{"formula": "Pb2HfSnO6", "sg": "I4mm", "xc": "MACE-MPA-0 (machine-learned potential)", "volume [Å³/atom]": 14.4}
{"formula": "scheelite-type NaO4I", "xc": "PBE", "lattice constant a [Å]": 5.433, "lattice constant c [Å]": 12.21, "density [g/cm³]": 3.943, "mean distance to the nearest neighbour [Å]": 1.932, "shortest distance from I to its first shell of neighbours [Å]": 1.802, "longest distance from I to its first shell of neighbours [Å]": 1.802, "observed": "a = 5.32, c = 11.93 Å (scheelite type), density = 4174 kg/m³ (tetragonal, 298 K)"}
{"formula": "rhombohedral lanthanum aluminium oxide", "xc": "LDA", "remark": "doubtful: it includes the strain energy of another functional's geometry", "energy relative to the I4/mcm structure [meV/atom]": 0.19}
{"formula": "HgZn2O3", "sg": "R3", "case": "+3.6% biaxial strain in the (0001) plane", "xc": "SevenNet-0+D3(BJ) (machine-learned potential)", "energy relative to the unstrained cell [meV/atom]": 15.14, "mean in-plane stress, positive in tension [GPa]": 4.704}